single adsorbed titanium atom on (110)-oriented tungsten strained 1.5% in biaxial tension | RPBE (remark: not checked against measurements) | hopping diffusion barrier in the easiest direction 0.485 eV
SnS2(1L)/In2Te3(1L) stack (polar In2Te3, α-In2Se3 prototype), 2×2 on √3×√3 cells, rotated by 30°, the polar layer strained to fit, the polar layer's dipole away from SnS2, which lies on its sixfold side | optB86b-vdW (remark: not checked against measurements; rough, as the gap is nearly or fully closed) | electrostatic potential step (vacuum above minus below) -0.975 V
oxygen interstitial near the heterointerface of an amorphous Al2O3 film on amorphous InGa3Zn2O8, 6.9 Å into the amorphous InGa3Zn2O8 from interface 2, bonded to 2 O at charge +2, bonded to 1 Ga + 2 In at charge -2 | TASK (remark: one site in one model; a metastable level in HSE06; includes a wider rearrangement of the stack; the defect moves or rebonds away from this site; not converged with the cell's size; its depth differs with its charge; the same calculation in HSE06 missed its lab check) | transition level above valence band of amorphous InGa3Zn2O8 (0/-1) 0.32 eV | transition level above valence band of amorphous InGa3Zn2O8 (-1/-2) 0.49 eV
adsorbed Al(acac)Cl2 on the aluminum-terminated (10-11) face of Ni2Al3, acac: acetylacetonate | optB88-vdW//rev-vdW-DF2 (remark: the same calculation in rev-vdW-DF2 missed its lab check) | adsorption energy (negative if bound) -2.95 eV | formation energy (against Al(s), CH4(g), H2O(g), HCl(g) and H2(g)) -2.28 eV
amorphous 3:2:1 indium-gallium-zinc oxide, Zn atom (neighbours O at 1.93, 1.97 and 2.03 Å; H at 1.64 Å; nearest metal Zn at 3.12 Å; 1.64 Å from the defect) at an O vacancy holding one H (charge +1; as H on metal; the missing O was bonded to 1 In, 1 Ga and 1 Zn; nearest metals Ga at 1.8 Å, Zn at 1.9 Å, In at 2.3 Å, Ga at 3.2 Å and Ga at 3.5 Å) | HSE06 on r2SCAN geometries (remark: such values missed their lab check; a learned potential made the glass) | quadrupole coupling C_Q of ⁶⁷Zn 18.9 MHz | field-gradient asymmetry η 0.77
monoclinic ZrO2 (P21/c), La on Zr's site next to interstitial F, charge -2 | r²SCAN (remark: such values missed their lab check) | initial-state O 1s binding-energy shift from the perfect crystal (one atom 2.0 Å from the defect's centre) -0.90 eV | initial-state O 1s binding-energy shift from the perfect crystal (one atom 2.1 Å from the defect's centre) -0.72 eV | initial-state O 1s binding-energy shift from the perfect crystal (one atom 2.7 Å from the defect's centre, the lower in value of 2 sorts there) -0.53 eV | initial-state O 1s binding-energy shift from the perfect crystal (one atom 2.7 Å from the defect's centre, the higher in value of 2 sorts there) -0.44 eV | initial-state O 1s binding-energy shift from the perfect crystal (one atom 2.9 Å from the defect's centre) -0.41 eV | initial-state O 1s binding-energy shift from the perfect crystal (one atom 3.0 Å from the defect's centre, the lower in value of 2 sorts there) -0.37 eV
(0001) surface of α-Al2O3, hydroxylated with 15.3 bridging OH per nm², reaction O-H* + Ta(OEt)5 → O-Ta(OEt)4* + EtOH (first ligand exchange), 1.37 nm² cell | RPBE//r2SCAN+rVV10 (remark: r2SCAN+rVV10 missed its lab check on barriers; crowded by its periodic images) | activation barrier (from the adsorbed state) 0.60 eV | transition-state energy (relative to the separated reactants) 1.19 eV | reverse barrier (from the adsorbed products) 0.57 eV
V_As–2H complex near the Al2O3/cation-terminated In0.5Ga0.5As(001) interface, 2.0 Å into the In0.5Ga0.5As from interface 1, the upper cation-terminated (001) face of In0.5Ga0.5As against Al2O3 | TASK (remark: one site in one model; shallow levels aren't counted; includes a wider rearrangement of the stack) | stable charge with the Fermi level at the VBM of In0.5Ga0.5As 1 e | stable charge with the Fermi level at the CBM of In0.5Ga0.5As -1 e
near-interface V_Al, SiO2 on the polar faces of Al0.25Ga0.75N, 0.6 Å into the Al0.25Ga0.75N from interface 1, the metal face, (0001), of Al0.25Ga0.75N against SiO2, at a site bonded to 3 N + 1 O | HSE (remark: one site in one model; one charge is only metastable; the defect moves or rebonds away from this site; includes a wider rearrangement of the stack; not converged with the cell's size; this method missed its lab check) | transition level above valence band of Al0.25Ga0.75N (+4/+3) -0.05 eV | transition level below conduction band of Al0.25Ga0.75N (+4/+3) 3.77 eV | transition level above valence band of amorphous SiO2 (+4/+3) 0.93 eV | transition level below conduction band of amorphous SiO2 (+4/+3) 6.54 eV
one F atom replacing one O atom in amorphous In-Ga-Zn oxide (In:Ga:Zn atomic ratio 2:3:1), at an O site originally bonded to Ga at 1.85 Å, Ga at 2.02 Å, In at 2.09 Å | r²SCAN (remark: a learned potential made the glass; not checked against measurements; one site in one model) | Fermi level, counted upwards from the conduction band minimum, at which the ion takes two electrons and parts into a neutral O vacancy and a distant ion (charge +1) 0.68 eV
single-layer MoS2 with an amorphous HfO2 overlayer, O dangling bond (backed by three Hf) (charge 0; spin moment 1 μB; 2.0 Å into the amorphous HfO2 from the interface; nearest its centre are O at 0.0 Å, Hf at 2.1 Å and Hf at 2.2 Å) in a stack | PBEsol on HSE06+D3(BJ) geometries (remark: atoms' shifts narrowly missed their lab check; one small model of the interface; the carrier is trapped on other atoms nearby) | initial-state O 1s binding-energy shift caused by the defect (one atom 2.9 Å from the defect's centre, the lower in value of 2 sorts there) -0.10 eV | initial-state O 1s binding-energy shift caused by the defect (one atom 2.9 Å from the defect's centre, the higher in value of 2 sorts there) 0.07 eV | initial-state O 1s binding-energy shift caused by the defect (one atom 3.0 Å from the defect's centre) -0.05 eV | initial-state O 1s binding-energy shift caused by the defect (one atom 3.1 Å from the defect's centre, the lower in value of 2 sorts there) 0.35 eV | initial-state O 1s binding-energy shift caused by the defect (one atom 3.1 Å from the defect's centre, the higher in value of 2 sorts there) 1.42 eV | initial-state O 1s binding-energy shift caused by the defect (one atom 3.2 Å from the defect's centre) -0.01 eV
cubic copper (No. 225), Y on a lattice site (Y(Cu)) | optB86b-vdW on r2SCAN geometries (remark: not checked against measurements) | solution energy (against bulk Y) 0.57 eV
rhombohedral lanthanum aluminate (No. 167), Mg-H pair (Mg(Al)–H(i)), in its lowest form at each charge | r²SCAN (remark: rough, as the host's stress is far from linear; not checked against measurements) | lowest principal value of the elastic dipole (positive if it expands the crystal) (charge 0) 6.2 eV | middle principal value of the elastic dipole (positive if it expands the crystal) (charge 0) 12.6 eV | highest principal value of the elastic dipole (positive if it expands the crystal) (charge 0) 18.2 eV
monoclinic HfO2 (-111) surface after fluorination (18.3 × 10¹⁴ F atoms/cm²), N atom (bonded to 2 C and Ta, and to Hf of the surface; N-C 1.48 to 1.49 Å, N-Ta 2.26 Å, N-surface Hf 2.28 Å) of intact adsorbed Ta(NMe2)5, coverage 0.76 per nm² | HSE06 ΔSCF on r2SCAN+rVV10 geometries (remark: not checked against measurements; the surface is metastable, as it has a lower form; a bond of the surface opens) | core-level N 1s binding-energy shift (relative to N bonded to 2 C and Ta in gaseous Ta(NMe2)5, a mean over 5 such atoms) 2.74 eV
regular O atom near the interface of amorphous SiO2 on rutile SnO2(101), 3.7 Å into the amorphous SiO2 from interface 1, total charge +1, reaction: O-H → H on another O, sought towards the channel's middle | r²SCAN (remark: one path at one site in one model; the reactants have a lower arrangement; not checked against measurements) | reaction energy (final less initial state) -0.63 eV
hydroxylated anatase TiO2(001), with 4.7 terminal OH per nm², C atom (in C11H19O2Ti; bonded to 3 H and O) of the adsorbed product of the step O-Ti(C5Me5)(OMe)2* + H2O → O-Ti(C5Me5)(OH)(OMe)* + MeOH (earlier: Ti(C5Me5)(OMe)3 binds at O-H and loses OMe as MeOH), coverage 0.78 per nm² | r2SCAN ΔSCF on r2SCAN+rVV10 geometries (remark: not checked against measurements; the real surface's full reconstruction is left out; the product may have lower forms) | core-level C 1s binding-energy shift (relative to C bonded to 3 H and O in gaseous Ti(C5Me5)(OMe)3) 0.30 eV | initial-state part of the C 1s shift (relative to C bonded to 3 H and O in gaseous Ti(C5Me5)(OMe)3) 1.30 eV | final-state (screening) part of the C 1s shift (relative to C bonded to 3 H and O in gaseous Ti(C5Me5)(OMe)3) -1.00 eV